At the PBE level, gamma-Co<sub>2</sub>SiO<sub>4</sub> (ferromagnetic order) shows a net magnetic moment μ of 0.86 μ_B/atom. At the rev-vdW-DF2 level, Sn<sub>4</sub>SSe<sub>3</sub> (space group Pm) shows a V/N of 26.7 Å3/atom. At the PBEsol level, Sc3AlN4 (space group Cmmm) (-1.6% biaxial strain in the (001) plane) shows a minimum optical phonon frequency ω<sub>min</sub> at the Γ point (imaginary modes negative) of 199.9 cm-1. In the lab, ScAlO3 (Pnma) shows a longitudinal speed of sound of 9.25 km/s (polycrystal, bulk density 4.15 g/cm3). In the lab, ScAlO3 (perovskite, Pnma) shows a transverse speed of sound of 5.72 km/s (isotropic aggregate value). According to WC, ScAlO3 (space group R-3) has a single-crystal elastic constant C33 of 320.7 GPa, a single-crystal elastic constant C44 of 107.5 GPa, a Poisson's ratio from the Hill-averaged bulk and shear moduli of 0.292, a polycrystalline P-wave velocity of 9.281 km/s, an aggregate shear-wave velocity V<sub>S</sub> of 5.032 km/s and a Debye temperature derived from elastic moduli of 774.6 K.